Cd2ZnMgO4 (P-4m2) (superlattice with 1/1 periodicity) was studied in WC, where its elastic constant C33 equals 131.8 GPa, its elastic constant C44 equals 33.74 GPa, its Poisson's ratio (Hill average) equals 0.412, its longitudinal speed of sound in a polycrystal equals 5.099 km/s, its transverse speed of sound in a polycrystal equals 1.976 km/s and its elastic Debye temperature equals 276.8 K.
Ag2La (P6/mmm) was studied in DFT (PBEsol), where its elastic constant C33 equals 48.04 GPa, its elastic constant C44 equals 24.73 GPa, its Poisson's ratio (Hill average) equals 0.352, its longitudinal speed of sound in a polycrystal equals 3.207 km/s, its transverse speed of sound in a polycrystal equals 1.533 km/s and its elastic Debye temperature equals 179.6 K.
Within GFN1-xTB (tight binding), WMoSe2S2 (P-6m2) (2 + 2 superlattice) (remark: doubtful: it relaxed to a cell whose proportions differ from the given one's by over 8%) is found to have an elastic constant C33 of 90.31 GPa, an elastic constant C44 of 12.04 GPa, a highest zone-centre vibration of the computed cell of 398.0 cm⁻¹ and a Poisson's ratio (Hill average) of 0.251.
Within PBE+D3(BJ), SnGeSe4 (P-3m1) (superlattice with 1/1 periodicity) is found to have an elastic constant C33 of 29.71 GPa, an elastic constant C44 of 10.10 GPa and a Poisson's ratio (Hill average) of 0.286.